{"compound": "gaseous SBr", "method": "PBE0-D3(BJ)", "dipole moment μ [D]": 0.44, "E(HOMO) [eV]": -6.92, "calculated ΔE_HOMO-LUMO [eV]": 2.47, "vibrational zero-point energy [kJ/mol]": 2.8, "standard absolute molar entropy, 298 K [J/(mol K)]": 245, "strongest infrared absorption peak, harmonic wavenumber [1/cm]": 474}
{"compound": "gaseous [AlCl2(OAc)]2", "method": "PBE0-D3(BJ)", "dipole moment μ [D]": 0.06, "E(HOMO) [eV]": -8.91, "calculated ΔE_HOMO-LUMO [eV]": 7.11, "vibrational zero-point energy [kJ/mol]": 298.3, "standard absolute molar entropy, 298 K [J/(mol K)]": 582, "strongest infrared absorption peak, harmonic wavenumber [1/cm]": 1666}
{"compound": "gaseous Li(allyl)", "method": "PBE0-D3(BJ)", "dipole moment μ [D]": 3.71, "E(HOMO) [eV]": -4.83, "calculated ΔE_HOMO-LUMO [eV]": 3.92, "vibrational zero-point energy [kJ/mol]": 181.0, "standard absolute molar entropy, 298 K [J/(mol K)]": 276, "strongest infrared absorption peak, harmonic wavenumber [1/cm]": 1574}
{"compound": "pair of neutral Fe and Bi atoms in vacuum", "system": "lowest electronic state found, positive if the Bi end is positive", "method": "scalar-relativistic r²SCAN", "μ(R = 0.35 Å) [D]": -2.60, "μ(R = 0.4 Å) [D]": -2.62, "μ(R = 0.45 Å) [D]": 0.11, "μ(R = 0.5 Å) [D]": 0.32, "μ(R = 0.6 Å) [D]": 1.35, "μ(R = 0.7 Å) [D]": -1.56}
{"compound": "pair of neutral H and Sr atoms in vacuum", "system": "lowest electronic state found, positive if the Sr end is positive", "method": "scalar-relativistic r²SCAN", "μ(R = 0.6 Å) [D]": 1.04, "μ(R = 0.7 Å) [D]": 1.35, "μ(R = 0.8 Å) [D]": 1.42, "μ(R = 0.9 Å) [D]": 0.67, "μ(R = 1 Å) [D]": 0.96, "μ(R = 1.1 Å) [D]": 1.10}
{"compound": "gaseous RuH2(PF3)4", "method": "PBE0-D3(BJ)", "dipole moment μ [D]": 0.02, "E(HOMO) [eV]": -8.67, "calculated ΔE_HOMO-LUMO [eV]": 7.94, "vibrational zero-point energy [kJ/mol]": 154.5, "standard absolute molar entropy, 298 K [J/(mol K)]": 643, "strongest infrared absorption peak, harmonic wavenumber [1/cm]": 918}
{"compound": "gaseous SiF2(NEtMe)", "system": "name: (ethylmethylamido)difluorosilicon", "method": "ωB97M-V without VV10//ωB97X-D3(BJ)", "permanent dipole moment [D]": 2.89}
{"compound": "gaseous GeBr3", "method": "PBE0-D3(BJ)", "dipole moment μ [D]": 0.86, "E(HOMO) [eV]": -7.28, "calculated ΔE_HOMO-LUMO [eV]": 2.60, "vibrational zero-point energy [kJ/mol]": 6.8, "standard absolute molar entropy, 298 K [J/(mol K)]": 367, "strongest infrared absorption peak, harmonic wavenumber [1/cm]": 307}